First-principles data

Crystal & Case & Theory & Remark & Length of the new Ga-F bond in the product [Å] \\
\hline
uncovered amorphous InGaZnO4 surface & etch step *Ga + *OH + HF(g) → *Ga-F + H2O(g) (HF turning OH into H2O, with its F going to Ga; once the site has reacted with 1 HF), 1.16 nm² supercell & r2SCAN+rVV10 & one patch of a glass that a learned potential made; the reference surface relaxed to a lower form & 2.02 \\